DFT-r2SCAN run on Ga2SbP (P-4m2) finished: theoretical band gap = 0.31 eV
r2SCAN+rVV10 run on trigonal InBP2 (P3m1), neutral In-on-B antisite, 36-atom supercell finished: density of states N(E) averaged over approximately E_F ± 0.4 eV = 0.081 states/eV per atom
DFT-PBE run on tetragonal Mn2Fe2Ni3Pt9 (I4/mmm) finished: V/N = 14.2 Å^3/atom
DFT-PBE run on ZrHfO4 (I-4m2) finished: theoretical widest band gap in the vicinity of the Fermi level = 4.092 eV, theoretical energy gap between occupied and unoccupied states = 4.092 eV
RPBE run on HfSnSe4, freestanding sheet finished: theoretical band gap = 0.00 eV
DFT-PBE run on monoclinic PtPdGeSi (P21/m), (010)-oriented surface, 7.2 Å thick layer finished: density of states N(E) averaged over approximately E_F ± 0.2 eV = 0.445 states/eV per atom
PBE+rVV10L run on trigonal palladium silicide (P31m) finished: density of states N(E) averaged over approximately E_F ± 0.4 eV = 0.222 states/eV per atom
r2SCAN+D3(BJ) run on W2MoS5Se, neutral S-site vacancy (site 3 of 5) in a sheet, 27-atom supercell, referenced to the pure elements finished: defect formation enthalpy ΔH_f = 3.24 eV
DFT-PBEsol run on Ga3Al3Sb2P4 (Cm) finished: conduction-band effective mass = 0.38 m₀
DFT-PBEsol run on orthorhombic K2NaLiTa4O12 (Amm2) (remark: doubtful: the cell and its end members may not have kept one structure) finished: mixing enthalpy with respect to Pmm2 KLiTa2O6 and Pmm2 KNaTa2O6 = 2.492 meV atom⁻¹
DFT-PBEsol run on monoclinic InGaSb2 (Cm), (010)-oriented surface, 5.7 Å thick layer finished: density of states N(E) averaged over approximately E_F ± 0.2 eV = 0.367 states/eV per atom
DFT-PBEsol run on CuZn2GaSe4 (R3m), under +1% of biaxial strain in the (0001) plane (on the ordered crystal's own axes) finished: unit-cell parameter a = 4.031 Å, c = 38.52 Å
SevenNet-l3i5 (machine-learned potential) run on rhombohedral LaAgO2 (R-3m), neutral O-site vacancy, 28-atom supercell, referenced to the pure elements finished: defect formation enthalpy ΔH_f = 3.95 eV
DFT-PBE run on TaNbAsP (Cm), Zr substituting for Nb (next to 2 As and 4 P), under -0.75% of biaxial strain in the (010) plane (on the ordered crystal's own axes), 16.7% Zr finished: unit-cell parameter a = 11.99 Å, unit cell dimension b = 3.477 Å, c = 6.714 Å, mean distance between the dopant and its 6 nearest neighbours = 2.633 Å, volume change per atom = 0.817 %
r2SCAN+D3(BJ) run on AlGa3As3P (R3m) finished: V/N = 22.0 Å^3/atom
PBE+D3 run on Hg2In (I4/mmm), (100) surface, 5.5 Å film finished: work function = 3.73 eV
WC run on tetragonal LiFeP (P4/nmm), (100)-oriented surface, 7.3 Å thick layer (remark: doubtful: it includes the strain energy of another functional's geometry) finished: surface energy per unit area = 1.84 J m-2
MACE-MPA-0 (machine-learned potential) run on triclinic Cd3Hg3Se2Te4 (P1), Au at the Hg position (site 1 of 3), substituted fraction x = 1/6 finished: substitutional energy = 0.22 eV
PBE0@PBE run on zinc blende SiGe (F-43m), (110)-oriented surface, slab thickness 3.9 Å, H-passivated finished: CBM depth below vacuum = 2.17 eV
DFT-PBEsol run on monoclinic MgZnCd4O6 (Cm) finished: E_form = -1.38 eV/atom
DFT (LDA) run on rhombohedral GaAlO3 (R3c), Sn at the Al position, substituted fraction x = 1/8 (remark: doubtful: it includes the strain energy of another functional's geometry) finished: substitutional energy = 7.12 eV
PBE0 run on Al5P3As2 (Cm) finished: theoretical widest band gap in the vicinity of the Fermi level = 2.659 eV, theoretical energy gap between occupied and unoccupied states = 2.659 eV
MACE-MPA-0 (machine-learned potential) run on trigonal TiMo3C2N2 (P3m1) finished: bulk modulus B_0 = 337 GPa
DFT (LDA) run on alpha-germanium monosulfide, freestanding sheet, 3-layer finished: cleavage energy = 0.47 J m-2